Simulation summary

With PBEsol+D3(BJ), we obtain for the (100) surface of InSbSe3 (Pnma) (10.1 Å film) a valence band maximum below the vacuum level of 5.62 eV. With HSE06+D3, we obtain for a 2D sheet of Zr3TiSe8 (R-3m, No. 166) (2-layer) a valence band maximum below the vacuum level of 5.97 eV. With DFT-r2SCAN, we obtain for the (001) surface of CsHg2GaTe4 (I222) (4.7 Å film) a valence band maximum below the vacuum level of 5.39 eV. Calculations on a 2D sheet of MoSeTe (P6_3mc, No. 186) (4-layer) with DFT (LDA) (remark: doubtful) yield a valence band maximum below the vacuum level of 3.83 eV.